First-principles data

compound & system & theory & remark & Rh 3d5/2 binding energy (referenced to the Fermi level, calibrated to one measured line) [eV] & ΔBE(Rh 3d5/2) vs. the substrate peak [eV] \\
\hline
bare Rh(111) surface & surface Rh atom (bonded to 9 Rh, and to 2 C of the adsorbate; 0.1 Å above the adsorbate-free surface's top heavy atom) beside intact adsorbed HfCp(NMe2)3, adsorbate coverage of 1.01 per nm² & RPBE ΔSCF on r2SCAN+rVV10 geometries & its lab check passed, but had no case like this; partly dissociated, with a bond stretched by over 18% & 307.22 & 0.00 \\